Sr<sub>2</sub>FeAlO<sub>6</sub> in P4/mmm, neutral point defect V<sub>O</sub> (next to 1 Al and 1 Fe), cell size N<sub>atoms</sub> = 40; r2SCAN; density of states within about 0.4 eV of the Fermi level: 0.156 states/eV per atom; spin polarisation near the Fermi level: 19.19 %; largest spin moment on one atom: 3.026 μB
MnCo<sub>3</sub> in R-3m, (0001) surface plane, 3.9-Å-thick slab; PBEsol (remark: doubtful: the cells may be in different spin or electronic states, so their differences needn't come from the stated change); surface energy: 2.8 J/m2